First-principles data

We ran r2SCAN+rVV10 on gallium sesquisulfide [Cmc2_1] and found that its volumetric mass density is 3.00 g/cm^3, its signed distance to the hull of all other phases (positive above) is 28 meV atom⁻¹ and its cohesive energy is 3.85 eV per atom. When Ga2S3 (Cc) is measured, the cohesive energy is 3.92 eV per atom (heats of formation). When Ga2S3 (β) is measured, the density is 3.63 g/cm³ (300 K).
When Th3La2CN4(10-110) surface [R-3m] is calculated with r2SCAN, the non-dissociative NH3 adsorption energy with the r2SCAN functional is -0.61 eV.
We ran HSE06 on Mn3Lu2O6 [P-1] and found that its calculated energy gap is 2.89 eV.
We ran r2SCAN+rVV10 on LuBiO4 [I41/amd] and found that its volume is 14.8 Å^3/atom.
When RhNaSi [P4/nmm] is calculated with r2SCAN+rVV10, the volume is 18.6 Å^3/atom.
We ran r2SCAN on Ta4Ti2CaN10 [Cm] and found that its volume is 12.1 Å^3/atom.
When AuPdLaBa [Pmmn] is calculated with r2SCAN+rVV10, the volumetric mass density is 8.37 g/cm^3, the signed distance to the hull of all other phases (positive above) is 38 meV atom⁻¹, the cohesive energy is 4.43 eV per atom and the total DOS at the Fermi energy is 0.62 per eV per atom.
We ran r2SCAN+rVV10 on RhInCs2Te2Se2 [R-3m] and found that its calculated energy gap is 0.84 eV.
When La4Ca7Ge6 [C2/m] is calculated with r2SCAN (remark: the magnetic order is undecided), the max. atomic moment is 0.26 μ_B, the magnetic polarization J is 0.00 T, the absolute DOS spin polarization at EF is 0.00 % and the energy of the lowest non-ferromagnetic order relative to the ferromagnetic state is 0.0 meV per magnetic atom.
We ran HSE06 on Ba2Cs2Te3 [I2_13] and found that its calculated min. direct gap is 2.78 eV.
We ran r2SCAN on Zr3Sc12LaN16 [I4/mmm] and found that its G is 157 GPa and its E-modulus is 377 GPa.
We ran HSE06 on Li3Co3TaO7 [R3] and found that its total magnetic moment per atom is 0.00 μB per atom.
We ran LDA on Hf15CaC8N8 [Pm] and found that its volumetric mass density is 12.99 g/cm^3, its signed distance to the hull of all other phases (positive above) is 15 meV atom⁻¹ and its total DOS at the Fermi energy is 0.17 per eV per atom.
We ran derived from HSE06, and from the study of doping limits (r2SCAN+rVV10, against HSE06's band edges) on aluminum antimonide [Pm-3n] and found that its width of the Fermi-level window between the doping limits is 2.04 eV.
We ran r2SCAN+U on a neutral V vacancy in Ca3VO4 [I4/mmm] (V-rich) and found that its ΔEf is 0.51 eV.
When CdSb2(100) surface [I4_122] is calculated with r2SCAN+rVV10, the specific surface energy is 0.54 J/m^2.